DFT results

| formula | symmetry | functional | remark | formation energy from the elements [eV atom⁻¹] |
|---|---|---|---|---|
| HfGe2SiO8 | Pmmm | DFT (PBEsol) | - | -2.37 |
| Ga3AlAs4 | Cm | DFT (PBEsol) | doubtful: it includes the strain energy of another functional's geometry | -0.32 |